* InTaSe2 (P-6m2, No. 187): DFT-r2SCAN heat of formation -0.71 eV atom⁻¹
* Mg3ZnGa2 (Cmmm, No. 65): DFT-r2SCAN heat of formation -0.10 eV atom⁻¹
* Nd2CoPtO6 (P21/c): r²SCAN+U heat of formation -2.44 eV atom⁻¹
* TiNi4Ge (C2/m): DFT-r2SCAN heat of formation -0.34 eV atom⁻¹
* VCuSn4 (P4/mcc, No. 124): DFT-r2SCAN heat of formation 0.07 eV atom⁻¹
* CoPtS4 (C2/m, No. 12): r²SCAN+rVV10 heat of formation -0.40 eV atom⁻¹
* MnRhO4 (Cmmm): r²SCAN+U heat of formation -1.41 eV atom⁻¹
* Ba6Bi2Al12O27 (R3, No. 146): DFT-r2SCAN heat of formation -3.11 eV atom⁻¹
* Ca2Ru2Al (Immm, No. 71): DFT-r2SCAN heat of formation -0.20 eV atom⁻¹
* CoAuAl2 (P4/mmm, No. 123): DFT-r2SCAN heat of formation -0.41 eV atom⁻¹
* Sc2CSe (P6_3/mmc, No. 194): DFT-r2SCAN heat of formation -1.39 eV atom⁻¹
* MgNi3Zn2 (P4/mmm, No. 123): DFT-r2SCAN heat of formation -0.20 eV atom⁻¹
* Ta6Co16Ge7 (Fm-3m): DFT-r2SCAN heat of formation -0.21 eV atom⁻¹
* MnFe4IrSi2 (P-4m2, No. 115): DFT-r2SCAN heat of formation -0.28 eV atom⁻¹
* Ra2PaF11 (Ibam, No. 72): DFT-r2SCAN heat of formation -3.49 eV atom⁻¹
* CrB6H16 (P-1, No. 2): r²SCAN+rVV10 heat of formation -0.05 eV atom⁻¹
* Mn4GeAs3 (Pmm2, No. 25): DFT-r2SCAN heat of formation -0.37 eV atom⁻¹
* YbFeO4 (I4_1/amd, No. 141): r²SCAN+U heat of formation -1.98 eV atom⁻¹
* RbKBa2Br6 (R3, No. 146): r²SCAN+rVV10 heat of formation -2.24 eV atom⁻¹
* K2TcBr6 (Fm-3m, No. 225): r²SCAN+rVV10 heat of formation -1.27 eV atom⁻¹
* LaRhSb (Pnma, No. 62): DFT-r2SCAN heat of formation -1.10 eV atom⁻¹
* RbNp(PO4)2 (P-3, No. 147): DFT-r2SCAN heat of formation -2.68 eV atom⁻¹
* VFe14Ga (Cmmm, No. 65): DFT-r2SCAN heat of formation -0.06 eV atom⁻¹
* YScIr2Ge4 (Immm, No. 71): DFT-r2SCAN heat of formation -0.83 eV atom⁻¹
* Na3AlTe3 (P21/c): r²SCAN+rVV10 heat of formation -0.96 eV atom⁻¹
* Na4CePu3S8 (R-3m): DFT-r2SCAN heat of formation -1.98 eV atom⁻¹
* WMo3B4 (Imm2): DFT-r2SCAN heat of formation -0.49 eV atom⁻¹
* Ag3AuIn8 (Pm-3m, No. 221): DFT-r2SCAN heat of formation -0.12 eV atom⁻¹
* Rh3Pt3B2 (Cmcm, No. 63): DFT-r2SCAN heat of formation -0.23 eV atom⁻¹
* La4SnTeSe2 (Imma): r²SCAN+rVV10 heat of formation -1.85 eV atom⁻¹
* Fr2TlCuI6 (Fm-3m, No. 225): r²SCAN+rVV10 heat of formation -0.89 eV atom⁻¹
* ZrTiSe3 (C2/m, No. 12): DFT-r2SCAN heat of formation -1.41 eV atom⁻¹